Computed values

GeSnO$_{3}$ (Amm2) was studied in PBE, where its effective mass of electrons equals 0.36 m₀.

Within r²SCAN, cubic perovskite yttrium monoaluminate (Pm-3m) is found to have an effective mass of electrons of 0.48 m₀.

strontium aluminum titanium oxide (SrAl$_{2}$TiO$_{6}$) (P4/mmm) (in the SrAl$_{2}$HfO$_{6}$ lattice) was studied in LDA, where its effective mass of electrons equals 0.84 m₀.

Within revPBE+U, VF2 (P42/mnm) (+1% biaxial strain in the (001) plane) is found to have an effective mass of electrons of 0.54 m₀.

Ag$_{2}$LiCl$_{2}$Br (P3m1) (biaxial ε$_{∥}$ = +1.5%, (0001) plane) was studied in PBE, where its effective mass of electrons equals 0.31 m₀.

Within PBEsol, YNbO4 (P-4m2) (remark: doubtful) is found to have an effective mass of electrons of 0.62 m₀.

Within PBE, strontium lead titanium oxide (SrPbTi$_{2}$O$_{6}$) (P4/mmm) (biaxial ε$_{∥}$ = -1%, (001) plane) (remark: doubtful) is found to have an effective mass of electrons of 0.64 m₀.

Within PBEsol, ScH$_{2}$F (P4/mmm) is found to have an effective mass of electrons of 0.98 m₀.

Within r²SCAN, zirconium titanium cobalt antimonide (ZrTiCo$_{2}$Sb$_{2}$) (P-4m2) (remark: doubtful) is found to have an effective mass of electrons of 1.74 m₀.

Ge$_{4}$SSe$_{2}$Te (Pm) (+1.2% strain applied along the [100] axis) was studied in rev-vdW-DF2 (remark: doubtful), where its effective mass of electrons equals 0.24 m₀.

GaAl3As4 (Pm) (+0.75% shear strain between [001] and [100]) was studied in PBE, where its effective mass of electrons equals 0.10 m₀.

Within PBEsol+U, ZnV2P4O14 (P-1) (remark: doubtful) is found to have an effective mass of electrons of 4.39 m₀.